First-principles data

formula	symmetry	case	functional	density of states within about 0.4 eV of the Fermi level [states/eV per atom]
ZnNi₄U	F4̄3m	substitutional hafnium on the uranium site, 1/4 substitution	r2SCAN-L	1.110